{"formula": "Li₃MnO₂F₂", "sg": "Cmmm, No. 65", "xc": "DFT-r2SCAN", "slowest magnon speed [km/s]": 0.28}
{"formula": "Sr₂BiFeO₅", "sg": "Cmc2₁, No. 36", "xc": "DFT-r2SCAN", "slowest magnon speed [km/s]": 0.09}
{"formula": "CuMnInSe₃", "sg": "Cm, No. 8", "xc": "DFT-r2SCAN", "slowest magnon speed [km/s]": 1.2}
{"formula": "Sr₂FeScO₅", "sg": "Cmc2₁, No. 36", "xc": "DFT-r2SCAN", "slowest magnon speed [km/s]": 0.36}
{"formula": "AlOsO₄", "sg": "I4₁md, No. 109", "xc": "DFT-r2SCAN", "slowest magnon speed [km/s]": 9.0}
{"formula": "K₂CaEuSb₂", "sg": "P4̄m2, No. 115", "xc": "r2SCAN+U", "slowest magnon speed [km/s]": 0.14}
{"formula": "TaCo₂Au", "sg": "P4/mmm, No. 123", "xc": "DFT-r2SCAN", "remark": "The state that began with all its spins parallel has lost its moments, and lies 74 meV per spin above this order in r2SCAN, which is far less than parallel spins do in the model. So its spins don't follow the model, and none of these values can be relied on", "slowest magnon speed [km/s]": 99}
{"formula": "Hg₂Ru₂O₇ pyrochlore", "xc": "DFT-r2SCAN", "slowest magnon speed [km/s]": 25}